Ba2MgBi2 (Cmc21) was studied in PET-OMat-S (machine-learned potential), where its formation enthalpy equals -0.79 eV/atom.
Within HSE06, ordered CsPt2Se0.5S2.5 (Cm, No. 8) is found to have a formation enthalpy of -0.85 eV/atom.
In2Se5Sr2 (Ima2, No. 46) was studied in r²SCAN, where its formation enthalpy equals -1.38 eV/atom.
Ba2CuPt (P21/m, No. 11) was studied in SCAN (remark: doubtful: it includes the strain energy of another functional's geometry), where its formation enthalpy equals -0.52 eV/atom.
HfTi3Ge4 (Pmmm) was studied in rev-vdW-DF2 (remark: doubtful: it includes the strain energy of another functional's geometry), where its formation enthalpy equals -0.46 eV/atom.
Within PET-OMat-S+D3(BJ) (machine-learned potential), CdGa2GeAs4 (I-42m) is found to have a formation enthalpy of -0.14 eV/atom.
Within r²SCAN, CuRbSe (P63/mmc, No. 194) is found to have a formation enthalpy of -0.79 eV/atom.
ordered Hf0.5Ti0.5GeO4 (C2/m, No. 12) was studied in revTPSS (remark: doubtful: it includes the strain energy of another functional's geometry), where its formation enthalpy equals -2.43 eV/atom.